First-principles data

An O atom (neighbours Ga at 1.82 Å (which has 5 O), Ga at 1.88 Å (5 O), Zn at 1.92 Å (4 O); 3.46 Å from the defect) at interstitial H (charge -1; as H on metal; nearest metals In at 1.9 Å, In at 2.3 Å, Ga at 3.2 Å, In at 3.2 Å and In at 3.3 Å) in low-density amorphous InGaZnO4 (5.53 g/cm³) was studied in HSE06 ΔSCF on r2SCAN geometries (remark: not checked against measurements; a learned potential made the glass; usually not the lowest form at this charge; without the cell's charged background, about 0.2 eV higher per unit of positive charge), where its XPS chemical shift ΔEb of the O 1s level relative to its mean in the defect-free film equals -0.01 eV.